Calculated properties

Crystal & Case & Method & net atoms-in-molecules (Bader) charge on the adsorbate [e] & Vacuum-level change caused by the adsorbate [eV] \\
\hline
GaEt3 adsorbed on fluorinated α-Al2O3(0001), with 15.3 bridging F per nm² & coverage 0.73 per nm², intact & r2SCAN+rVV10 & 0.03 & 0.02 \\